Calculated properties

According to r2SCAN+D4, a neutral In self-interstitial in La5InTe4 (space group I4/m, tetragonal) (30-atom simulation cell) has an electronic DOS in a window of about ±0.4 eV centered on the Fermi energy of 0.519 states/eV per atom. According to r2SCAN+D4, Sb substituting for Bi in Ba3BiO (space group R-3m) (1 in 7) has an electronic DOS in a window of about ±0.4 eV centered on the Fermi energy of 0.510 states/eV per atom. At the DFT (PBEsol) level, neutral antisite Ta on the Ge sublattice in Ta4AlGe (space group I422, tetragonal) (24-atom simulation cell) shows an electronic DOS in a window of about ±0.4 eV centered on the Fermi energy of 0.711 states/eV per atom. At the r2SCAN meta-GGA level, an As substitutional on Ge in Fe12CoGe3 (space group Pm-3m, cubic) (substitution level 1/6) (remark: doubtful: the cells may differ in a second way, such as a distortion that only some of them made, so their differences needn't come from the stated change) shows an electronic DOS in a window of about ±0.4 eV centered on the Fermi energy of 0.666 states/eV per atom, a spin polarization around the Fermi energy of -47.94 %, a cell spin magnetic moment of 66.06 μB and a largest local spin magnetic moment μ_spin of 2.918 μB. According to rVV10, a neutral Pt self-interstitial in TiSn2PtS8 (space group P2/m, monoclinic) (24-atom simulation cell) has an electronic DOS in a window of about ±0.4 eV centered on the Fermi energy of 0.192 states/eV per atom. At the HSE06 hybrid DFT level, C15 PuRh2 shows an electronic DOS in a window of about ±0.4 eV centered on the Fermi energy of 0.982 states/eV per atom, a spin polarization around the Fermi energy of 66.80 % and a largest local spin magnetic moment μ_spin of 4.914 μB. According to r2SCAN meta-GGA, CuFeCoGe2 (space group Pmma) has an electronic DOS in a window of about ±0.4 eV centered on the Fermi energy of 0.565 states/eV per atom, a Voigt-Reuss-Hill Poisson ratio ν_VRH of 0.272, a polycrystalline P-wave velocity of 6.121 km s⁻¹, a transverse acoustic velocity v_T in polycrystalline form of 3.427 km s⁻¹ and a Debye characteristic temperature from elastic data of 488.8 K. According to DFT (PBEsol), Ta2Pt9Al (space group P4/mmm) has an electronic DOS in a window of about ±0.4 eV centered on the Fermi energy of 0.643 states/eV per atom. According to HSEsol, Mg5Zr3Ta (space group Imm2, orthorhombic) has an electronic DOS in a window of about ±0.4 eV centered on the Fermi energy of 0.480 states/eV per atom and an E_mix (ref. Mg5Zr4 and Mg5Ta4, both I4/mmm) of 13.23 meV/atom. According to LAK, Hf2ZrO (space group C2, monoclinic) has an electronic DOS in a window of about ±0.4 eV centered on the Fermi energy of 0.505 states/eV per atom. At the r2SCAN meta-GGA level, a neutral Cu vacancy in ZrCuGa (space group F-43m) (48-atom cell) shows an electronic DOS in a window of about ±0.4 eV centered on the Fermi energy of 0.361 states/eV per atom. According to HSE06 hybrid DFT, Au8Ag3Al2 (space group Cmmm) has an electronic DOS in a window of about ±0.4 eV centered on the Fermi energy of 0.266 states/eV per atom. At the r2SCAN+SOC level, a neutral vanadium vacancy defect (site 2 of 4) in ordered V3W0.5Mo0.5 (space group Amm2, orthorhombic) (32-atom simulation cell) shows an electronic DOS in a window of about ±0.4 eV centered on the Fermi energy of 1.242 states/eV per atom. According to DFT (PBEsol), a neutral W vacancy defect in ScW2Fe9 (space group R-3m, rhombohedral) (36-atom simulation cell) (remark: doubtful: the average over energy may be far from the value at the Fermi level itself, and can even change the other way) has an electronic DOS in a window of about ±0.4 eV centered on the Fermi energy of 1.179 states/eV per atom. At the r2SCAN+D3(BJ) level, a P substitutional on As in Cu3AsS2Se2 (space group Fmm2, orthorhombic) (substitution level 1/4) shows an electronic DOS in a window of about ±0.4 eV centered on the Fermi energy of 0.219 states/eV per atom. At the r2SCAN meta-GGA level, Sn substituting for Ge in Rh3Ge2 (space group P-3m1) (1 in 12) (remark: doubtful) shows an electronic DOS in a window of about ±0.4 eV centered on the Fermi energy of 0.305 states/eV per atom.